compound  space group  case  functional  remark  result
Cu3Au-type HfRh3  -  (110)-oriented single crystal, current in the (110) plane at 90° to [001], completely diffuse boundary scattering at the surfaces  r²SCAN + a Boltzmann size-effect model  not checked against measurements; its bulk resistivity comes from a calculation that missed its lab check  295 K resistivity of a 5 nm-thick film 19.1 uOhm cm; 295 K resistivity of a 10 nm-thick film 15.3 uOhm cm; 295 K resistivity of a 20 nm-thick film 13.2 uOhm cm
V2B3  Cmcm  (001)-oriented single crystal, current in the (001) plane at 90° to [100], completely diffuse boundary scattering at the surfaces  r²SCAN + a Boltzmann size-effect model  not checked against measurements; its bulk resistivity comes from a calculation that missed its lab check  295 K resistivity of a 5 nm-thick film 30.1 uOhm cm; 295 K resistivity of a 10 nm-thick film 23.4 uOhm cm; 295 K resistivity of a 20 nm-thick film 19.8 uOhm cm
rock-salt columbium carbide  Fm-3m  (111)-oriented single crystal, current in the (111) plane at 90° to [10-1], completely diffuse boundary scattering at the surfaces  r²SCAN + a Boltzmann size-effect model  not checked against measurements; its bulk resistivity comes from a calculation that missed its lab check  295 K resistivity of a 5 nm-thick film 32.7 uOhm cm; 295 K resistivity of a 10 nm-thick film 28.3 uOhm cm; 295 K resistivity of a 20 nm-thick film 26.3 uOhm cm
theta-CuGa2  -  (111)-oriented single crystal, current direction [1-10], completely diffuse boundary scattering at the surfaces  r²SCAN + a Boltzmann size-effect model  not checked against measurements; its bulk resistivity comes from a calculation that missed its lab check  295 K resistivity of a 5 nm-thick film 17.1 uOhm cm; 295 K resistivity of a 10 nm-thick film 11.9 uOhm cm; 295 K resistivity of a 20 nm-thick film 9.09 uOhm cm
MgAl2  I41/amd  (110)-oriented single crystal, current in the (110) plane at 90° to [1-10], completely diffuse boundary scattering at the surfaces  r²SCAN + a Boltzmann size-effect model  not checked against measurements; its bulk resistivity comes from a calculation that missed its lab check  295 K resistivity of a 5 nm-thick film 15.4 uOhm cm; 295 K resistivity of a 10 nm-thick film 11.1 uOhm cm; 295 K resistivity of a 20 nm-thick film 8.67 uOhm cm
LuGa3  Pm-3m  (001) top surface, current along [100], single crystal with fully diffuse surfaces  r²SCAN + a Boltzmann size-effect model  not checked against measurements; its bulk resistivity comes from a calculation that missed its lab check  295 K resistivity of a 5 nm-thick film 21.2 uOhm cm; 295 K resistivity of a 10 nm-thick film 17.0 uOhm cm; 295 K resistivity of a 20 nm-thick film 14.7 uOhm cm
LiPd2Sn  Fm-3m  (110)-oriented single crystal, current direction [1-10], completely diffuse boundary scattering at the surfaces  r²SCAN + a Boltzmann size-effect model  not checked against measurements; its bulk resistivity comes from a calculation that missed its lab check; the phonons aren't converged; the lattice has imaginary phonons at 295 K in one or more functionals  295 K resistivity of a 5 nm-thick film 15.2 uOhm cm; 295 K resistivity of a 10 nm-thick film 12.1 uOhm cm; 295 K resistivity of a 20 nm-thick film 10.5 uOhm cm
CaNi2P2  I4/mmm  (100)-oriented single crystal, current direction [010], completely diffuse boundary scattering at the surfaces  r²SCAN + a Boltzmann size-effect model  not checked against measurements; its bulk resistivity comes from a calculation that missed its lab check  295 K resistivity of a 5 nm-thick film 29.7 uOhm cm; 295 K resistivity of a 10 nm-thick film 23.8 uOhm cm; 295 K resistivity of a 20 nm-thick film 20.7 uOhm cm
ε-dititanium nitride  -  (100)-oriented single crystal, current direction [001], completely diffuse boundary scattering at the surfaces  r²SCAN + a Boltzmann size-effect model  not checked against measurements; its bulk resistivity comes from a calculation that missed its lab check  295 K resistivity of a 5 nm-thick film 17.4 uOhm cm; 295 K resistivity of a 10 nm-thick film 15.1 uOhm cm; 295 K resistivity of a 20 nm-thick film 14.0 uOhm cm
L12 ScGa3  Pm-3m  (001) top surface, current along [100], single crystal with fully diffuse surfaces  r²SCAN + a Boltzmann size-effect model  not checked against measurements; its bulk resistivity comes from a calculation that missed its lab check  295 K resistivity of a 5 nm-thick film 21.7 uOhm cm; 295 K resistivity of a 10 nm-thick film 17.3 uOhm cm; 295 K resistivity of a 20 nm-thick film 14.9 uOhm cm
cubic Laves phase HfMo2  -  (111)-oriented single crystal, current in the (111) plane at 90° to [10-1], completely diffuse boundary scattering at the surfaces  r²SCAN + a Boltzmann size-effect model  not checked against measurements; its bulk resistivity comes from a calculation that missed its lab check  295 K resistivity of a 5 nm-thick film 21.6 uOhm cm; 295 K resistivity of a 10 nm-thick film 17.0 uOhm cm; 295 K resistivity of a 20 nm-thick film 14.5 uOhm cm
body-centered cubic molybdenum  -  (111)-oriented single crystal, current in the (111) plane at 90° to [10-1], completely diffuse boundary scattering at the surfaces  r²SCAN + a Boltzmann size-effect model  -  295 K resistivity of a 5 nm-thick film 11.6 uOhm cm; 295 K resistivity of a 10 nm-thick film 8.44 uOhm cm; 295 K resistivity of a 20 nm-thick film 6.82 uOhm cm
CaRh2Ge2  I4/mmm  (110)-oriented single crystal, current direction [1-10], completely diffuse boundary scattering at the surfaces  r²SCAN + a Boltzmann size-effect model  not checked against measurements; its bulk resistivity comes from a calculation that missed its lab check  295 K resistivity of a 5 nm-thick film 35.0 uOhm cm; 295 K resistivity of a 10 nm-thick film 26.2 uOhm cm; 295 K resistivity of a 20 nm-thick film 21.3 uOhm cm
Pd3In  Pm-3m  (001)-oriented single crystal, current in the (001) plane at 90° to [100], completely diffuse boundary scattering at the surfaces  r²SCAN + a Boltzmann size-effect model  not checked against measurements; its bulk resistivity comes from a calculation that missed its lab check  295 K resistivity of a 5 nm-thick film 21.9 uOhm cm; 295 K resistivity of a 10 nm-thick film 16.1 uOhm cm; 295 K resistivity of a 20 nm-thick film 12.9 uOhm cm
MoPt2  Immm  (011)-oriented single crystal, current in the (011) plane at 90° to [100], completely diffuse boundary scattering at the surfaces  PBEsol + a Boltzmann size-effect model  not checked against measurements; its bulk resistivity comes from a calculation that missed its lab check; the lattice has imaginary phonons at 295 K in one or more functionals  295 K resistivity of a 5 nm-thick film 37.7 uOhm cm; 295 K resistivity of a 10 nm-thick film 30.7 uOhm cm; 295 K resistivity of a 20 nm-thick film 27.1 uOhm cm
Li2PdAl  F-43m  (001)-oriented single crystal, current in the (001) plane at 90° to [110], completely diffuse boundary scattering at the surfaces  r²SCAN + a Boltzmann size-effect model  not checked against measurements; its bulk resistivity comes from a calculation that missed its lab check  295 K resistivity of a 5 nm-thick film 16.7 uOhm cm; 295 K resistivity of a 10 nm-thick film 12.2 uOhm cm; 295 K resistivity of a 20 nm-thick film 9.74 uOhm cm
CuAuSn  I4/mmm  (111) top surface, current along [1-10], single crystal with fully diffuse surfaces  r²SCAN + a Boltzmann size-effect model  not checked against measurements; its bulk resistivity comes from a calculation that missed its lab check  295 K resistivity of a 5 nm-thick film 17.2 uOhm cm; 295 K resistivity of a 10 nm-thick film 13.1 uOhm cm; 295 K resistivity of a 20 nm-thick film 11.0 uOhm cm
Ni2In3  P-3m1  Fuchs–Sondheimer p = 0, no grain-boundary scattering, averaged over orientations  RPBE + a Boltzmann size-effect model  not checked against measurements; its bulk resistivity comes from a calculation that missed its lab check  295 K resistivity of a 5 nm-thick film 24.5 uOhm cm; 295 K resistivity of a 10 nm-thick film 17.5 uOhm cm; 295 K resistivity of a 20 nm-thick film 13.6 uOhm cm; 295 K resistivity of a 50 nm-thick film 11.2 uOhm cm
Heusler Pd2ScAl  -  (001)-oriented single crystal, current direction [110], completely diffuse boundary scattering at the surfaces  r²SCAN + a Boltzmann size-effect model  not checked against measurements; its bulk resistivity comes from a calculation that missed its lab check; the lattice has imaginary phonons at 295 K in one or more functionals  295 K resistivity of a 5 nm-thick film 27.1 uOhm cm; 295 K resistivity of a 10 nm-thick film 24.0 uOhm cm; 295 K resistivity of a 20 nm-thick film 22.5 uOhm cm
MoIr3  P63/mmc  (10-11) top surface, current along [-12-10], single crystal with fully diffuse surfaces  r²SCAN + a Boltzmann size-effect model  not checked against measurements; its bulk resistivity comes from a calculation that missed its lab check  295 K resistivity of a 5 nm-thick film 23.9 uOhm cm; 295 K resistivity of a 10 nm-thick film 19.3 uOhm cm; 295 K resistivity of a 20 nm-thick film 17.0 uOhm cm
alpha-titanium aluminium carbide 312  -  (10-10)-oriented single crystal, current direction [-12-10], completely diffuse boundary scattering at the surfaces  r²SCAN + a Boltzmann size-effect model  not checked against measurements; its bulk resistivity comes from a calculation that missed its lab check  295 K resistivity of a 5 nm-thick film 30.1 uOhm cm; 295 K resistivity of a 10 nm-thick film 21.3 uOhm cm; 295 K resistivity of a 20 nm-thick film 16.4 uOhm cm
Ca2MgPt2  Immm  (011)-oriented single crystal, current direction [100], completely diffuse boundary scattering at the surfaces  r²SCAN + a Boltzmann size-effect model  not checked against measurements; its bulk resistivity comes from a calculation that missed its lab check  295 K resistivity of a 5 nm-thick film 19.9 uOhm cm; 295 K resistivity of a 10 nm-thick film 14.1 uOhm cm; 295 K resistivity of a 20 nm-thick film 11.0 uOhm cm
Ta3Be2  P4/mbm  Fuchs–Sondheimer p = 0, no grain-boundary scattering, averaged over orientations  r²SCAN + a Boltzmann size-effect model  not checked against measurements; its bulk resistivity comes from a calculation that missed its lab check; the phonons aren't converged  295 K resistivity of a 5 nm-thick film 42.7 uOhm cm; 295 K resistivity of a 10 nm-thick film 37.4 uOhm cm; 295 K resistivity of a 20 nm-thick film 35.0 uOhm cm; 295 K resistivity of a 50 nm-thick film 33.6 uOhm cm
L21 Ni2TaAl  -  (001)-oriented single crystal, current in the (001) plane at 90° to [110], completely diffuse boundary scattering at the surfaces  RPBE + a Boltzmann size-effect model  not checked against measurements; its bulk resistivity comes from a calculation that missed its lab check; the lattice has imaginary phonons at 295 K in one or more functionals  295 K resistivity of a 5 nm-thick film 70.7 uOhm cm; 295 K resistivity of a 10 nm-thick film 66.2 uOhm cm; 295 K resistivity of a 20 nm-thick film 64.0 uOhm cm
LuPd2Si2  I4/mmm  (001)-oriented single crystal, current in the (001) plane at 90° to [100], completely diffuse boundary scattering at the surfaces  r²SCAN + a Boltzmann size-effect model  not checked against measurements; its bulk resistivity comes from a calculation that missed its lab check  295 K resistivity of a 5 nm-thick film 38.2 uOhm cm; 295 K resistivity of a 10 nm-thick film 31.0 uOhm cm; 295 K resistivity of a 20 nm-thick film 26.6 uOhm cm
ScNi2In  Fm-3m  averaged over orientations, single crystal with fully diffuse surfaces  PBEsol + a Boltzmann size-effect model  not checked against measurements; its bulk resistivity comes from a calculation that missed its lab check  295 K resistivity of a 5 nm-thick film 23.5 uOhm cm; 295 K resistivity of a 10 nm-thick film 18.5 uOhm cm; 295 K resistivity of a 20 nm-thick film 16.1 uOhm cm; 295 K resistivity of a 50 nm-thick film 14.7 uOhm cm
Pd5AgP  P4/mmm  (111)-oriented single crystal, current direction [1-10], completely diffuse boundary scattering at the surfaces  r²SCAN + a Boltzmann size-effect model  not checked against measurements; its bulk resistivity comes from a calculation that missed its lab check  295 K resistivity of a 5 nm-thick film 23.4 uOhm cm; 295 K resistivity of a 10 nm-thick film 16.5 uOhm cm; 295 K resistivity of a 20 nm-thick film 12.7 uOhm cm
CaCu4In  F-43m  (001)-oriented single crystal, current direction [110], completely diffuse boundary scattering at the surfaces  r²SCAN + a Boltzmann size-effect model  not checked against measurements; its bulk resistivity comes from a calculation that missed its lab check  295 K resistivity of a 5 nm-thick film 22.2 uOhm cm; 295 K resistivity of a 10 nm-thick film 18.7 uOhm cm; 295 K resistivity of a 20 nm-thick film 16.6 uOhm cm
Li2AuGa  F-43m  (001) top surface, current along [110], single crystal with fully diffuse surfaces  r²SCAN + a Boltzmann size-effect model  not checked against measurements; its bulk resistivity comes from a calculation that missed its lab check  295 K resistivity of a 5 nm-thick film 17.8 uOhm cm; 295 K resistivity of a 10 nm-thick film 13.3 uOhm cm; 295 K resistivity of a 20 nm-thick film 10.8 uOhm cm
ZrAu3  Pmmn  top-surface normal (110), J ∥ [001], single crystal, p = 0, b > a setting  r²SCAN + a Boltzmann size-effect model  not checked against measurements; its bulk resistivity comes from a calculation that missed its lab check  295 K resistivity of a 5 nm-thick film 60.0 uOhm cm; 295 K resistivity of a 10 nm-thick film 51.1 uOhm cm; 295 K resistivity of a 20 nm-thick film 46.6 uOhm cm
CrB-type scandium monosilicide  -  (001)-oriented single crystal, current in the (001) plane at 90° to [100], completely diffuse boundary scattering at the surfaces  r²SCAN + a Boltzmann size-effect model  not checked against measurements; its bulk resistivity comes from a calculation that missed its lab check  295 K resistivity of a 5 nm-thick film 90.5 uOhm cm; 295 K resistivity of a 10 nm-thick film 59.5 uOhm cm; 295 K resistivity of a 20 nm-thick film 43.5 uOhm cm
nickel monoboride  Cmcm  (001)-oriented single crystal, current direction [100], completely diffuse boundary scattering at the surfaces  r²SCAN + a Boltzmann size-effect model  not checked against measurements; its bulk resistivity comes from a calculation that missed its lab check  295 K resistivity of a 5 nm-thick film 33.2 uOhm cm; 295 K resistivity of a 10 nm-thick film 22.2 uOhm cm; 295 K resistivity of a 20 nm-thick film 16.5 uOhm cm